DFT results

According to DFT-HSE06, O vacancy in amorphous Al–Sn–Zn–O with a cation ratio Al:Sn:Zn of 1:2:4 (remark: a learned potential made the glass; not checked against measurements; the RPA puts such levels lower in energy) has a standard deviation over sites of the transition level (+2/0) of 0.33 eV, a standard deviation over sites of the transition level (+2/0, after any downhill hop at each charge) of 0.26 eV and a standard deviation over sites of the transition level (+2/0, with both charges kept at one site) of 0.33 eV.
At the DFT-r2SCAN level, H at an interstitial site in amorphous In-Ga-Mg oxide (In:Ga:Mg = 1:1:1 at. ratio) (remark: a learned potential made the glass; not checked against measurements; the RPA puts such levels lower in energy) shows a standard deviation over sites of the transition level (+1/-1, counting only the hydride at -1) of 0.16 eV.